Formula	Symmetry	Case	Functional	Remark	Result
ordered Hf0.5Zr0.5O2	Pc	N incorporated on the O sublattice, on the O site with 2 Hf + 2 Zr neighbours at a mean 2.19 Å, net spin 1 μB at charge 0 and 0 μB at charge -1, in a metastable form at charge 0	HISS	one charge is never the lowest (negative U); this method missed its lab check	acceptor ionization energy (−/0) 2.16 eV; (−/0) acceptor level below the conduction band 4.34 eV
Ru	P63/mmc	Ti-O pair (Ti on Ru's site and interstitial O), 96-site supercell, 3.13 Å apart, sharing 2 host neighbours, O beside 4 Ru	PBEsol on rescaled r²SCAN geometries	not checked against measurements; may not be converged with the k-mesh	binding energy (positive for attraction) 0.044 eV
OH-terminated amorphous SiO2 (4.1 OH/nm²)	-	reaction O-H* + O-GeH3* → (O)2GeH2* + H2 (later ligand exchange; following O-H* + Ge2H6 → O-GeH3* + GeH4; the grafted Ge is bonded to one O of the surface; GeH3 = germyl), 1.45 nm² cell	ωB97M-V//r²SCAN+rVV10	not checked against measurements; may be largely strain; one patch of a glass that a learned potential made	E_rxn to fully separated products 0.54 eV; ΔE(ads. products), pre-desorption reaction energy 0.45 eV; energy cost of desorbing the gaseous product from the surface 0.08 eV
reaction TaCp(CO)3* → Ta(CO)3* + (Cp)* on N-terminated ε-TaN(10-11)	-	-	harmonic transition-state theory on rev-vdW-DF2	this method missed its lab check on barriers	log10 k_fwd (s⁻¹) at 200 °C 11.2; log10 k_fwd (s⁻¹) at 300 °C 11.8; log10 k_fwd (s⁻¹) at 400 °C 12.2; log10(k_rev/s⁻¹) at 300 °C, per site at unit coverages 8.4